With PBEsol on r²SCAN+rVV10 geometries, we obtain for an isolated slab with 6 metal-atom layers built from bulk P42/nmc Hf0.5Zr0.5O2 in the (101) orientation (indexing cell: 3.6 × 3.6 × 5.2 Å, cation order: alternating Hf/Zr planes, adsorbates: none) (remark: not checked against measurements) a γ_surf (mean of both faces) of 1.2 J/m2, an excess energy over the monoclinic bulk crystal (space group P21/c) of 392.1 meV per cation, a bulk energy difference ΔE, parent phase minus monoclinic (P21/c) phase of 106.6 meV per cation and a size of the vacuum-level shift from one face to the other of 0.02 eV. Calculations on a freestanding (011)-oriented antipolar Pbca HfO2 thin film with a thickness of 8 cation layers (indices based on a 10.0 × 5.2 × 5.0 Å unit cell, bare surfaces) with PBEsol on r²SCAN+rVV10 geometries (remark: not checked against measurements) yield a γ_surf (mean of both faces) of 1.8 J/m2, an excess energy over the monoclinic bulk crystal (space group P21/c) of 550.5 meV per cation, a bulk energy difference ΔE, parent phase minus monoclinic (P21/c) phase of 42.3 meV per cation and a size of the vacuum-level shift from one face to the other of 0.00 eV. Calculations on a free-standing (10-10) film of 6 cation layers cut from wurtzite (P63mc) AlN (in-plane lattice relaxed, with areas as cut, bare) with one-shot HSE06 on r²SCAN+rVV10 orbitals and geometries (remark: not checked against measurements) yield a γ_surf (mean of both faces) of 2.3 J/m2 and a relative energy (bulk P63mc wurtzite taken as zero) of 376.6 meV per cation. Calculations on an isolated slab of 3 cation layers cleaved from bulk brookite TiO2 parallel to (111) (indices based on a 9.2 × 5.4 × 5.1 Å unit cell, bare surfaces) with r²SCAN+rVV10 (remark: not checked against measurements) yield a γ_surf (mean of both faces) of 1.2 J/m2 and a size of the vacuum-level shift from one face to the other of 0.00 eV. With optB88-vdW//rev-vdW-DF2, we obtain for an orthorhombic PtSi(110) slab (space group Pnma) (outer planes as cut: Pt2/Si/Si/Pt at depths of 0.0/0.6/1.0/1.5 Å, axes: 5.7 × 3.6 × 6.0 Å) (remark: not checked against measurements) a γ_surf (at mid-range chemical potentials) of 1.6 J/m2. With HSE06 on r²SCAN+rVV10 geometries, we obtain for a freestanding (100)-oriented antipolar Pbca ZrO2 thin film with a thickness of 6 cation layers (planes indexed using lattice constants 10.1, 5.3, 5.1 Å, surface oxygen replaced by NH, 1 on each face of the 27 Å² cell) (remark: not checked against measurements) a γ_surf (mean of both faces, relative to the crystal and free NH3 and H2O at 0 K) of 2.5 J/m2, a total energy referenced to the monoclinic (P21/c) bulk crystal and isolated NH3 and H2O at T = 0 K of 743.4 meV per cation, a bulk energy difference ΔE, parent phase minus monoclinic (P21/c) phase of 55.1 meV per cation and a reaction energy relative to the bare film per O replaced by NH, with NH3 consumed and H2O released (negative if favorable) of 1.204 eV. Calculations on a cubic NiSi2(310) slab (space group Fm-3m) with optB88-vdW//rev-vdW-DF2 (remark: not checked against measurements; in this method the crystal is unstable against its neighbouring phases) yield a γ_surf of 1.3 J/m2. Calculations on an orthorhombic ScSi(110) slab (space group Cmcm) (outer planes as cut: Si/Sc/Sc/Si at depths of 0.0/1.0/2.1/3.1 Å, axes: 4.0 × 9.9 × 3.7 Å) with rev-vdW-DF2 (remark: not checked against measurements) yield a γ_surf of 2.4 J/m2.